Simulation summary

Compound & Symmetry & Case & Theory & Remark & Result \\
\hline
bare Ru(0001) & - & reaction Ru(tmm)(CO)3 → Ru(tmm)(CO)2* + CO* (Ru(tmm)(CO)3 = tricarbonyl(trimethylenemethane)ruthenium) at a full inhibitor layer of butylphosphonic acid (bound by BuPO3H2 → PC4H10O3* + ½ H2; 5.7 per nm²), less one molecule per cell,, 1.57 nm² cell, gas at 10 Pa & transition-state theory on rev-vdW-DF2//r2SCAN+rVV10 & not checked against measurements; from a constrained structure, not a true saddle; the final products' energy is unknown; the inhibitors move aside, over an unknown barrier; the reference layer relaxed to a lower form; with estimated vibrations & log10 of the site-normalised net rate (s⁻¹) at 150 °C, parallel reactions not considered -40.5; log10 of the site-normalised net rate (s⁻¹) at 250 °C, parallel reactions not considered -33.0; log10 of the site-normalised net rate (s⁻¹) at 350 °C, parallel reactions not considered -27.8 \\
bare Pt(111) & - & C atom (in C9H9O3Ru; bonded to O and Ru, and to Pt of the surface; one of 2 alike) of the adsorbed product of the step Ru(dmbd)(CO)3 → C9H9O3Ru* + H* (Ru(dmbd)(CO)3 dissociates at a C-H bond of one of the diene's methyls; dmbd = 2,3-dimethylbutadiene), coverage 0.94 per nm² & PBEsol ΔSCF on r2SCAN+rVV10 geometries & its lab check passed, but had no case like this; the program warned about the relaxation's electronic state; the product may have lower forms & C 1s binding energy (referenced to the Fermi level, calibrated to one measured line) 285.89 eV \\
polar orthorhombic (Pca21) ZrO2 with Al on 6.25% of the cation sites and compensating vacancies on 1.56% of the O sites & - & (111) film at -1% biaxial strain, one quasi-random Zr30Al2O63 cell, single domain, axis 1 the long one and 3 along the polarization as counted from fluorite & r2SCAN+rVV10 & not checked against measurements; the polar phase is strongly distorted; functionals disagree widely & d33,f (clamped film, out-of-plane) -9.60 pm/V \\
OH adsorbed on the Mo(110)(2×1)-O surface with O in threefold hollows at 1/2 ML & - & coverage 0.89 per nm², intact & vdW-DF2 & not checked against measurements & E$_{ads}$ (negative for stable adsorption) -3.79 eV \\
deprotonation of [Ru(C$_5$H$_7$O$_2$)(H$_2$O)$_4$]²⁺ in water to give [Ru(C$_5$H$_7$O$_2$)(OH)(H$_2$O)$_3$]⁺ and H⁺ & - & ligand, in any protonation state: acetylacetonate & LC-ωPBE-D3(BJ)/SMD//B3LYP-D4 with no outer waters and a literature proton hydration energy & the same calculation in ωB97M-V/SMD missed its lab check; the method's mean absolute error on like measurements is 4.1 log units & ionisation constant pKa at 25 °C 2.9 \\
gaseous MoOClBr & - & name: bromochlorooxomolybdenum & r2SCAN-D4//ωB97X-D3(BJ) & not checked against measurements & vertical IE 9.06 eV; AIE 8.84 eV; EA_v 1.83 eV; adiabatic electron affinity 1.93 eV; VDE (anion) 1.99 eV \\
non-crystalline InGaZnO$_4$ & - & Ga atom (with a share of the trapped electrons; neighbours O at 1.86, 1.89 and 1.96 Å; nearest metal In at 2.74 Å; 2.82 Å from the defect) at interstitial H (charge -1; as a hydroxyl; nearest metals Ga at 2.5 Å, Ga at 2.7 Å, In at 2.7 Å, Zn at 2.7 Å and Ga at 2.8 Å) & LAK on r2SCAN geometries & such values missed their lab check; a learned potential made the glass; it may ionize in a larger cell; metals trap two of the electrons, and in HSE06 such forms are almost never as stable as charge +1; includes a lasting rearrangement of the glass & ⁷¹Ga quadrupole coupling C_Q (eQV_zz/h) -18.7 MHz; asymmetry parameter η of the electric field gradient tensor 0.72 \\
monoclinic ZrO$_2$ & P2$_1$/c, no. 14 & C incorporated on the O sublattice, charge +3, at a 3-fold site of O, C1 symmetry, local vibrational mode: the highest of 2 & RPBE at r2SCAN's lattice & its lab check passed, but had no case like this & mode frequency (harmonic) 1011 cm-1 \\
process e⁻ + Zr(OH)$_4$ → Zr(OH)$_3$ + OH⁻ (dissociative attachment, gas phase) & - & - & PBE0-D3(BJ)//ωB97X-D3(BJ) & not checked against measurements & minimum energy thermochemically required for the reaction at 0 K 3.65 eV \\
aqueous [Ce(C2H5NO2)(OH)(H2O)5]³⁺ & - & distorted dodecahedral, singlet, ligand bound by 2 carboxyl O, protonated at amine N; ligand, in any protonation state: glycinate & ωB97M-V/SMD//B3LYP-D4 with no outer waters & - & min. Wiberg BO for Ce–O(carboxyl) 0.40; WBI_max for Ce–O(carboxyl) 0.44; Wiberg index for the cerium–hydroxide bond 1.39; lowest Ce–H2O bond order (Wiberg) 0.37; max. WBI(Ce–OH2) 0.40 \\
H interstitial in 5:1:6 (In:Ga:Zn) amorphous In-Ga-Zn oxide & - & mean over sites & DD-PBE0 & a learned potential made the glass; not checked against measurements; in r2SCAN it would probably ionise first at some sites & easiest single-hop barrier for hydrogen migration among the metal cations, charge state -1 0.80 eV \\
Rh & Fm-3m & in biaxial tension in (111), equal strains in the plane, free along its normal & r²SCAN & run without spin, though a magnetic state lies lower at the highest stress & mean in-plane Cauchy stress at a biaxial strain of 0.8% 4.64 GPa; mean in-plane Cauchy stress at a biaxial strain of 2% 10.7 GPa; mean in-plane Cauchy stress at a biaxial strain of 4% 19.0 GPa; mean in-plane Cauchy stress at a biaxial strain of 6% 25.0 GPa; mean in-plane Cauchy stress at a biaxial strain of 8% 29.2 GPa \\
HF-induced splitting of In(OH)$_2$(H$_2$O)-PH$_2$ (InP model cluster) at its In–P bond under aqueous conditions & - & no further explicit waters, etchant at 1 mol/L, a path on which the metal first binds the new group & ωB97M-V/C-PCM//B3LYP-D4 & this method missed its lab check; includes the metal's uptake of water; the metal may hold too few waters & G$_{rel}$ of the reactant complex (RC) at 25 °C, with the infinitely separated reactants set to zero -24.8 kJ mol⁻¹; Gibbs energy of the first transition state relative to the separated reactants (2 H transfers, 25 °C) 65.8 kJ/mol; Gibbs energy of the first intermediate relative to the separated reactants (with the bond whole and no new group other than water on the metal, 25 °C) 23.2 kJ/mol; free energy of the second transition state (In–F bond formation and hydrogen transfer) with respect to the isolated reactants at 25 °C 45.2 kJ mol⁻¹; ΔG of the second intermediate vs. separated reactants (bond intact, new ligand other than H2O on the metal, 25 °C) -12.3 kJ mol⁻¹; TS3 free energy vs. free reactants (In-P bond rupture, 25 °C) 10.2 kJ mol⁻¹ \\
otherwise Cl-covered Si(001)-2×1 & - & reaction SbH3(g) → SbH2* + H* (dissociative adsorption) at the two atoms of one dimer (bare Si and bare Si), 2.36 nm² cell & rev-vdW-DF2//r2SCAN+rVV10 & not checked against measurements & adsorption energy E$_{ads}$ of the reactant (negative = exothermic) -1.06 eV; E(product) − E(separated reactants) -2.62 eV \\
(101) surface of α-cristobalite SiO$_2$ with a single-silanol density of 4.9 nm⁻² & - & surface O atom (bonded to H and Si, and to Hf of the adsorbate; level with the adsorbate-free surface's top heavy atom) beside the adsorbed product of the step O-H* + Hf(NEt2)4 → O-Hf(NEt2)3* + HNEt2, coverage 0.61 per nm² & r2SCAN on r2SCAN+rVV10 geometries & the product may have lower forms & Bader charge on O in the ground state -1.52 e; atoms-in-molecules (AIM) charge on O with the core vacancy present and its charge counted -0.94 e \\
C(0001) (graphite) & - & one impact of a neutral 5 eV Ar atom, incident at 45° from the normal, on a line that passes 2.00 Å from C at the top and 1.01 Å from C at the top, slab at 0 K, depths below the host's highest atom, negative above it & r2SCAN molecular dynamics & one trajectory, not a mean & projectile nearest-neighbour distance after 1.3 fs 3.50 Å; projectile nearest-neighbour distance after 15.6 fs 3.01 Å; projectile nearest-neighbour distance after 28.6 fs 2.70 Å; projectile nearest-neighbour distance after 44.2 fs 2.56 Å; projectile nearest-neighbour distance after 52 fs 2.43 Å; projectile nearest-neighbour distance after 62.4 fs 2.45 Å \\
the gas-phase dissociation BH2(SMe)⁺ → BH2⁺ + SMe & - & - & ωB97M-V//ωB97X-D3(BJ) & not checked against measurements & energy change on dissociation at 0 K 3.29 eV \\
Zn-doped GaAs (F-43m, 8.1×10²⁰ cm⁻³, 3.7% of Ga sites substituted) & - & periodic array of neutral dopants, at the undoped r2SCAN lattice, no spin-orbit coupling & r²SCAN & not checked against measurements & rigid-band Fermi energy measured downward from the valence band edge of the dopant-free host at matched hole density 0.251 eV; g(E$_F$) of the undoped host in the rigid-band model at equal hole concentration 5.1e+21 per eV per cm³ \\
gas-phase dissociation Rh(acac)(cod) → Rh(cod) + acac & - & acac: acetylacetonato, cod: 1,5-cyclooctadiene & B2GP-PLYP-D3(BJ)//ωB97X-D3(BJ) & not checked against measurements & bond dissociation energy (BDE) at 0 K 4.51 eV \\
Hf(OMe)4 adsorbed on amorphous Si2N2O with 1.7 NH2, 3.4 OH and 3.4 NH per nm² & - & coverage 0.85 per nm², intact & r2SCAN+rVV10 & one small patch, and a learned potential made the glass; the surface is metastable, as it has a lower form & surface distortion energy 0.41 eV; distortion energy of the adsorbate, E$_{dist}$,ads 0.80 eV; adsorbate-surface interaction energy E$_{int}$ at the adsorbed geometry -2.77 eV; non-local van der Waals contribution to the adsorption energy -0.57 eV \\
clean Si(001)-(2×1) & - & reaction SiH3CH3(g) → SiH2CH3* + H* (dissociative adsorption; SiH2CH3 goes to the Si atom and H to the Ga atom) at the two atoms of one dimer (bare Si and bare Ga), 2.36 nm² cell & transition-state theory on r2SCAN+rVV10 & this method missed its lab check on barriers; a lower path may exist & log k (base 10, s⁻¹) referenced to the adsorbed state, T = 800 °C 9.5; log k (base 10, s⁻¹) referenced to the adsorbed state, T = 1000 °C 10.0 \\
gaseous Ni(CH2CHCH2)Cl & - & - & PBE0-D3(BJ)//ωB97X-D3(BJ) & - & singlet–triplet gap (E$_T$ − E$_S$) 23.6 kJ mol⁻¹ \\
rutile SnO$_2$ & - & C incorporated on the O sublattice & r²SCAN & this charge state isn't settled & Bader charge of the C atom in charge state +6 2.31 e; Bader charge of the C atom in charge state +4 2.30 e; Bader charge of the C atom in charge state -1 -1.24 e \\
monoclinic (P21/c) Hf0.5Zr0.5O2 with Al on 6.25% of the cation sites, Si on 3.12% of the cation sites and compensating vacancies on 1.56% of the O sites & - & stress-free, one quasi-random Zr15Hf14Al2SiO63 cell & r²SCAN & not checked against measurements; the polar phase is strongly distorted & energy above the polar orthorhombic phase (Pca2_1) -43.4 meV per formula unit \\